Simulation summary

Crystal & Space group & Functional & Mean density of states in a window of roughly ±0.4 eV centred on E$_F$ [states/eV per atom] \\
\hline
Zr3AuC & Cmcm & HSE06 hybrid DFT & 0.461 \\